First-principles data

Task: estimate the DFT-PBEsol result for TiAuSi2 [P4/mmm] (on the lattice of TiAuAl2).
Answer: density of states within about 0.2 eV of the Fermi level 0.579 states/eV per atom, mean Fermi velocity 4.389 10⁵ m/s, Drude plasma energy (mean over directions) 5.201 eV, Drude plasma energy (in the basal plane) 4.872 eV, Drude plasma energy (along c) 5.804 eV and resistivity times mean free path, ρλ (mean over directions) 11.04 10⁻¹⁶ Ω m²